Crystal	Space group	System	Functional	Remark	Result
Mg₂WPd₉	P4/mmm, tetragonal	-	DFT (PBEsol)	-	density of states within about 0.4 eV of the Fermi level 0.682 states/eV per atom
ScZr₃Co₈	R3m, rhombohedral	Ti dopant on a Sc site (Ti_Sc), 1 of 4 replaced	r2SCAN+SOC	-	density of states within about 0.4 eV of the Fermi level 1.216 states/eV per atom
Ca₂Zn₄Ga₃Si	P4̄m2, tetragonal	neutral Ca vacancy (V_Ca), 30-atom supercell	BEEF-vdW	doubtful	density of states within about 0.4 eV of the Fermi level 0.349 states/eV per atom
Sb₅Se₈	F4̄3m, cubic	S dopant on a Se site (S_Se) (3-fold site), 1 of 32 replaced	DFT (PBEsol)	-	density of states within about 0.4 eV of the Fermi level 0.250 states/eV per atom
ordered LaIr₂In₀.₅Ga₁.₅	P4̄m2, tetragonal	-	HSE06 hybrid DFT	-	density of states within about 0.4 eV of the Fermi level 0.357 states/eV per atom; shear modulus (Hill average) 37.36 GPa; Young's modulus (Hill average) 102.8 GPa; elastic constant C11 195.0 GPa; elastic constant C12 98.48 GPa; elastic constant C13 115.1 GPa
Ti8Ru3Pd	P4/mmm	neutral Ti-on-Ru antisite (site 2 of 2), 48-atom cell	r2SCAN meta-GGA	-	density of states within about 0.4 eV of the Fermi level 0.894 states/eV per atom
ordered Ta₀.₅Nb₀.₅WSe₄	P3m1, trigonal	neutral Se vacancy (V_Se) (site 1 of 8), 36-atom supercell	rev-vdW-DF2	-	density of states within about 0.4 eV of the Fermi level 0.304 states/eV per atom
Ga₅AlN₃As₃	P3m1, trigonal	Zn dopant on a Ga site (Zn_Ga) (site 5 of 5), 1 of 15 replaced	DFT (PBEsol)	doubtful: the cell isn't fully relaxed	density of states within about 0.4 eV of the Fermi level 0.118 states/eV per atom
NiCuAl₃	P3m1, trigonal	neutral antisite Cu on the Ni sublattice (Cu_Ni), 30-atom supercell	vdW-DF-C09	-	density of states within about 0.4 eV of the Fermi level 0.210 states/eV per atom
Ba₂AgZn₃Sb₄	C222, orthorhombic	-	r2SCAN meta-GGA	-	density of states within about 0.4 eV of the Fermi level 0.237 states/eV per atom
TiCl3	C2/c	neutral Cl vacancy (site 1 of 3), 32-atom cell	rVV10	-	density of states within about 0.4 eV of the Fermi level 0.557 states/eV per atom; spin polarisation near the Fermi level 84.06 %; net spin moment of the cell 9 μB; largest spin moment on one atom 1.084 μB
Fe₂Ir₉Rh	P4/mmm, tetragonal	neutral antisite Ir on the Fe sublattice (Ir_Fe), 48-atom supercell	r2SCAN+rVV10	-	density of states within about 0.4 eV of the Fermi level 0.907 states/eV per atom; spin polarisation near the Fermi level 9.19 %; net spin moment of the cell 21.98 μB; largest spin moment on one atom 3.257 μB
Ta₂RhNi₈	P1̄, triclinic	-	DFT (PBEsol)	doubtful: the average over energy may be far from the value at the Fermi level itself, and can even change the other way	density of states within about 0.4 eV of the Fermi level 1.027 states/eV per atom
HfAu₂In	Fm3̄m, cubic	Sn dopant on an In site (Sn_In), 1 of 8 replaced	HLE17	-	density of states within about 0.4 eV of the Fermi level 0.397 states/eV per atom
ScPdZn4	F-43m	neutral Pd-on-Sc antisite, 24-atom cell	MVS	doubtful	density of states within about 0.4 eV of the Fermi level 0.401 states/eV per atom
Nb₃WV₂C₆	Pm, monoclinic	Zr dopant on a Nb site (Zr_Nb) (site 3 of 3), 1 of 6 replaced	rMS-RPBEl	-	density of states within about 0.4 eV of the Fermi level 0.412 states/eV per atom